| compound | case | theory | remark | In 1s XPS binding energy shift (initial-state approximation) referenced to the mean of all In sites in the defect-free film [eV] | defect-induced initial-state shift in the In 1s binding energy of the same atom [eV] |
|---|---|---|---|---|---|
| InGaZnO4 (amorphous, low density, 4.75 g/cm³) | In atom (bonded to 5 O; 3.52 Å from the defect) at an O vacancy (charge 0; the missing O was bonded to 2 In and 1 Ga; nearest metals In at 1.5 Å, Ga at 1.9 Å, Zn at 3.0 Å, In at 3.1 Å and Ga at 3.4 Å) | r²SCAN | not checked against measurements; a learned potential made the glass; includes a lasting rearrangement of the glass; with the core hole its sign may differ | 0.15 | 0.30 |